Calculated properties

The (001) surface of Hf2Ti2N3 (C2/m) (5.1 Å film) was studied in HSE06, where its computed band gap Eg equals 0.00 eV.

Within MS1, a slab cut parallel to the (100) plane of Ir-Rh compound Ir8Rh (t_film ≈ 8 Å, surface ∥ parent {110}_cubic, outermost Ir → Ni) is found to have a magnetic moment of 0.27 μB per atom.

Within r2SCAN, a neutral nitrogen vacancy defect in HfZr3CN3 (Pm-3m) (32 atoms per supercell, pure elements as reference) is found to have a formation energy E_f of 3.77 eV.

A (110)-oriented surface of W-Mo-Ni compound W3Mo2Ni (Amm2) (7.8 Å thick film) was studied in PBEsol, where its electron work function equals 4.35 eV.

BeAg2SnTe2S2 (C2) was studied in SCAN (remark: doubtful: it includes the strain energy of another functional's geometry), where its E_f equals -0.33 eV per atom.

Within r2SCAN, antimony at the vanadium position in vanadium platinum sulfide VPt2S6 (P-3m1) (1-in-4 replacement) is found to have a DOS within ~0.4 eV of EF of 0.260 states/eV per atom, a spin polarization P close to the Fermi level of 49.14 %, a net spin magnetization integrated over the cell of 3.929 μ_B and a largest local magnetic moment (spin contribution) of 1.380 μ_B.

Within r2SCAN, a (100)-oriented surface of Cu-Ga-Al compound CuGaAl (P4/nmm) (4.1 Å thick film) is found to have a mean distance to the closest neighbouring atom of 2.465 Å, a film thickness measured between the outermost atomic centers of 2.113 Å and a minimum nearest-neighbour distance of 2.453 Å.

Within r2SCAN, a neutral tungsten vacancy defect (site 2 of 3) in Ta2W3S9Se (R3m) (45-atom host supercell) is found to have a DOS within ~0.4 eV of EF of 0.286 states/eV per atom.

When Mg2GeO4 (spinel, Fd-3m) is measured, the optical gap is 5.1 eV (film, spectroscopic ellipsometry). Within M05, Mg2GeO4 (Pbam) is found to have a computed largest Eg near the Fermi energy of 6.577 eV and a computed gap between the highest occupied and lowest unoccupied levels of 6.577 eV.

Within r2SCAN+rVV10, a two-dimensional structure of iron gallium sulfide Fe2Ga2S5 (P-3m1) (2-layer slab) (remark: not the ground state) is found to have a conduction band minimum below the vacuum level of 3.96 eV.

MgCd2Y3PtCu2 (Amm2) was studied in MS-B86bl, where its DOS within ~0.4 eV of EF equals 0.782 states/eV per atom and its mixing energy relative to Mg3Y3PtCu2 and Cd3Y3PtCu2 in the P-62m structure equals -8.491 meV atom⁻¹.

Within r2SCAN, beryllium at the silicon position (site 1 of 2) in silica (P-1) (1-in-12 replacement) is found to have a net spin magnetization integrated over the cell of 2 μ_B and a largest local magnetic moment (spin contribution) of 0.394 μ_B.

Si substituting for Al in TaCo2Al (Fm-3m) (1 in 8) was studied in PBEsol+DMFT, where its largest long-lived d-shell local moment in the paramagnetic state equals 0.486 μ_B and its maximum equal-time d-shell moment equals 1.449 μ_B.

A neutral palladium vacancy defect (site 2 of 4) in Pd-Bi compound Pd3Bi (Pmma) (32-atom host supercell, Bi-rich regime) was studied in r2SCAN, where its formation energy E_f equals 0.10 eV.

Within MACE-MPA-0 (machine-learned potential), nickel at the cobalt position in cobalt palladium phosphide CoPdP (P4/nmm) (1-in-8 replacement) is found to have a ΔE_sub of 0.26 eV.

Arsenic at the gold position in NiAs-type AuSn (1-in-16 replacement) was studied in GAM (remark: doubtful: it includes the strain energy of another functional's geometry), where its ΔE_sub equals 0.71 eV.

Within optB86b-vdW, A15 V3Ir (Pm-3n) is found to have a DOS within ~0.4 eV of EF of 0.856 states/eV per atom.

Ta5Mo2 (R-3m) was studied in PET-MAD-S 1.6 (machine-learned potential), where its average volume per atom equals 17.4 Å³ per atom.

Within HSE06, chromium at the scandium position in thortveitite (scandium disilicate) (1-in-8 replacement) is found to have a cell length a of 6.463 Å, a lattice parameter b of 8.456 Å, a c lattice constant of 4.674 Å, a mean distance between the dopant and its 6 nearest neighbours of 2.020 Å and a volume change per atom of -1.374 %.

A two-dimensional structure of Ga6Te5Se (Cm) (1-layer) was studied in HSEsol (remark: doubtful), where its ionization energy equals 5.50 eV.

A neutral native germanium interstitial in Ba9Ge4O (C2/m) (28-atom host supercell) was studied in PBEsol (remark: doubtful: it relaxed to a cell whose proportions differ from the given one's by over 8%), where its DOS within ~0.4 eV of EF equals 0.532 states/eV per atom.

A (11-20)-oriented surface of vanadium hafnium niobium carbide VHfNbC3 (P3m1) (9.4 Å thick film) was studied in r2SCAN, where its electron work function equals 3.61 eV.

Within PBEsol, a (010)-oriented surface of Ti-W compound TiW3 (Immm) (8.9 Å thick film) is found to have a surface energy γ of 3.15 J m⁻².

The (11-20) surface of Ti4GaC2S (P-6m2) (4.7 Å film) was studied in HSE06, where its electron work function equals 3.81 eV.

Within MS-B86bl, a (100)-oriented surface of calcium iron oxide Ca4FeO5 (I4/m) (14.7 Å thick film) (remark: doubtful: it includes the strain energy of another functional's geometry) is found to have a surface energy γ of 0.51 J m⁻².

Within r2SCAN, Al substituting for W in WP2 (Cmc21) (25% Al) is found to have a cell length a of 3.242 Å, a lattice parameter b of 11.21 Å, a c lattice constant of 5.023 Å, a mean distance between the dopant and its 7 nearest neighbours of 2.580 Å and a volume change per atom of 2.893 %.

Within r2SCAN+SOC, a (010)-oriented surface of zirconium sulfide Zr2S3 (C2/m) (5.4 Å thick film) (remark: doubtful) is found to have an electron work function of 4.42 eV.

Mo4W2Si3 (C2) was studied in mBEEF, where its DOS within ~0.4 eV of EF equals 0.449 states/eV per atom.

A (110)-oriented surface of Pd4SiP (I41/amd) (6.0 Å thick film) was studied in optB88-vdW (remark: doubtful), where its DOS within ~0.2 eV of EF equals 0.498 states/eV per atom.

Within HSE06, aluminum at the germanium position (site 2 of 2) in ordered Sn0.25Ge0.75O2 (C2) (1-in-6 replacement) is found to have a ΔE_sub of -0.44 eV.

A neutral germanium vacancy defect (next to 1 Ge, 2 Si and 1 Sn) in Sn5Ge3Si4 (P1) (24 atoms per supercell, pure elements as reference) was studied in AM05 (remark: doubtful: it includes the strain energy of another functional's geometry), where its formation energy E_f equals 1.29 eV.

Within WC, the magnesium gallium hafnium oxide MgGa2HfO6 (R3) (remark: doubtful: it includes the strain energy of another functional's geometry) is found to have an E_f of -2.52 eV per atom.